O-vacancy defect near the interface of an amorphous ZrO2 film on amorphous Al2O3 (5.2 Å deep in a-Al2O3, measured from interface 1) was studied in HSE06 (remark: one site in one model; a metastable level; this method missed its lab check), where its E(+1/0) − EV, with EV of amorphous ZrO2 equals 2.37 eV.
Within r²SCAN, O vacancy decorated with 2 H atoms near the amorphous ZrO2/amorphous SiO2 interface (0.3 Å deep in a-ZrO2, measured from interface 1) (remark: one site in one model; the glass itself may hold the carrier; the same calculation in HSE06 missed its lab check) is found to have an E(0/-2) − EV, with EV of amorphous ZrO2 of 3.73 eV.